Simulation summary

Calculations on the band of the antisymmetric deformation of SiH3 bonded to Ge (2 modes per cell) at the reacting site after the step SiH4(g) → SiH3* + H* (at neighbouring atoms of two dimers in one row (bare Ge and bare Ge)) on clean 2×1-reconstructed Si(001) surface (computational cell 2.4 nm² in area) with r2SCAN+rVV10 (remark: the product may have lower forms) yield a harmonic wavenumber (intensity-weighted mean) of 937 cm-1 and a harmonic wavenumber with D in place of H of 672 cm-1. With HSE06 ΔSCF on r2SCAN+rVV10 geometries, we obtain for a surface Hf atom (bonded to 6 O, and to N of the adsorbate; 1.5 Å below the adsorbate-free surface's top heavy atom) beside intact adsorbed NEt3 on hydroxylated monoclinic HfO₂ (1̄11) facet with 2.3 terminal OH and 2.3 μ-OH groups per nm² (surface concentration Γ = 0.76 nm⁻²) (remark: its lab check passed, but had no case like this; its calibration, in a metal, may not carry over; less sure for a transition metal in a compound) a core-level Hf 4f7/2 binding energy (from the vacuum level of the adsorbate-free surface, calibrated to one measured line) of 21.58 eV. Calculations on a wurtzite Al₀.₆₇Sc₀.₃₃N(0001) film sandwiched between two Pt(111) electrodes under short-circuit boundary conditions (8 cation planes thick, ordered alloy with zigzag chains of the rarer cation, fcc Pt strained to fit the film, abrupt single-domain model, with Al in place of all the outermost cations at its top interface, polarized away from the top interface) with RPBE on r2SCAN+rVV10 geometries (remark: not checked against measurements) yield a shift of the top interface's electron barrier from the stoichiometric interface's of 0.07 eV. Calculations on the band of the Al-N stretch of NH bonded to Al and Hf (mixed with the Hf-N stretch of NH bonded to Al and Hf; wag of NH2 bonded to Al and Hf; one mode per cell) at the reacting site after the step N-H* + HfCl4 → N-HfCl3* + HCl on saturated AlN(101̄0) with one Al–NH₂ bond per topmost Al and one N–H bond per topmost N (computational cell 0.9 nm² in area) with rev-vdW-DF2 (remark: not checked against measurements; the product may have lower forms) yield an infrared intensity (per cell, field normal to the surface) of 40 km/mol. Calculations on the MnP-type NiSi(010) / 7 N atoms per nm² / MnP-type NiSi(010) junction (listed from the bottom up, close-packed rows parallel) with GGA-PBEsol (remark: the same calculation in r2SCAN missed its lab check; an idealized interface) yield a work of separation (at the weakest cut) of 2.47 J/m². Calculations on pseudomorphic Al₀.₅Ga₀.₅N/GaN(0001) heterostructure (IF1, GaN(0001) Ga-face/Al₀.₅Ga₀.₅N) with r²SCAN (remark: the alloy is an ordered stand-in; not checked against measurements) yield a conduction band offset (CBM of Al0.5Ga0.5N less that of GaN) of 0.64 eV. Calculations on HF* → F* + H* on F-precovered Ru(0001) (9.8 F atoms/nm²) (slab area 1.02 × 10⁻¹⁴ cm² per cell) with harmonic transition-state theory on r2SCAN+rVV10//rev-vdW-DF2 (remark: the same calculation in rev-vdW-DF2 missed its lab check on clean surfaces' barriers; the barrier may be too high, as the path starts above the reactants' lowest state; the layer rearranges into a higher form than its reference, and a lower one may exist) yield a log10 of the backward rate constant in s⁻¹ (300 °C, per site at unit coverages) of 2.1 and a log10 of the reaction probability per collision from the gas (300 °C, if the layer doesn't block it) of -8.9. With harmonic transition-state theory on rev-vdW-DF2, we obtain for the surface reaction IrH(PF₃)₄* → Ir(PF₃)₄* + H* on the Si-terminated IrSi(011) surface (axes b < a < c) (remark: this method missed its lab check on barriers; the barrier may be too low, as DFT didn't follow the whole path) a log10 of the forward rate constant in s⁻¹ (200 °C) of 10.6, a log10 of the forward rate constant in s⁻¹ (300 °C) of 11.0, a log10 of the forward rate constant in s⁻¹ (400 °C) of 11.3, a log10 of the backward rate constant in s⁻¹ (300 °C, per site at unit coverages) of 6.8 and a log10 of the reaction probability per collision from the gas (300 °C) of -0.5. Calculations on the reaction SiHOC(CH3)(CHC(CH3)(O))* → acac* + SiH* on Ir(111) (acac: acetylacetonate) with harmonic transition-state theory on rev-vdW-DF2 (remark: this method missed its lab check on barriers) yield a log10 of the forward rate constant in s⁻¹ (200 °C) of 6.2, a log10 of the forward rate constant in s⁻¹ (300 °C) of 7.3, a log10 of the forward rate constant in s⁻¹ (400 °C) of 8.1 and a log10 of the backward rate constant in s⁻¹ (300 °C, per site at unit coverages) of 9.4. With RPBE//rev-vdW-DF2, we obtain for CH2C(O)CHC(CH2)O adsorbed on Pt(111) (remark: the same calculation in rev-vdW-DF2 missed its lab check) a formation energy (against CH4(g), H2O(g) and H2(g)) of 8.08 eV. Calculations on nickel substituting for aluminum in ordered In₀.₁₂₅Al₀.₈₇₅N [Cm] (ordered alloy, 2a site coordinated by 4 N at an average distance of 1.91 Å, Δμ_Ni = -0.6 eV and Δμ_Al = -3.06 eV relative to the elemental phases) with r2SCAN with HSE06 band edges (remark: an unsure finite-size correction; not checked against measurements) yield a formation energy with Fermi level at valence band top (charge -3) of 14.61 eV. With DD-PBE0 on HSE06 geometries, we obtain for C on B's site in BN [F-43m] (charge 0, spin 1/2, about C3v symmetry, nucleus: N with 4 B at 1.55 to 1.56 Å, 3.75 Å from the atom with the most spin, mean of 3 alike) (remark: this charge is never the stable one) an isotropic ¹⁴N hyperfine coupling a of 5.50 MHz, an axial ¹⁴N hyperfine coupling b (A∥ = a + 2b) of 0.29 MHz, a quadrupole coupling eQVzz/h of ¹⁴N of 0.06 MHz and a net spin on the atom (in its Voronoi cell) of 0.005 electrons.